Calculated properties

cubic Ti4C3N [Pm-3m] / PBE / DOS near E_F (about ±0.2 eV): 0.226 states/eV per atom